| formula | symmetry | theory | photoluminescence (PL) emission energy of divalent manganese from r2SCAN with a Hubbard U correction [eV] |
|---|---|---|---|
| Mg2ZnS3 | Cmc21 | r²SCAN+U, scaled to measurement | 2.36 |
| Al2Mg3Ge3O12 garnet | - | r²SCAN+U, scaled to measurement | 2.18 |
| CaSb2F8 | C2/m | r²SCAN+U, scaled to measurement | 2.13 |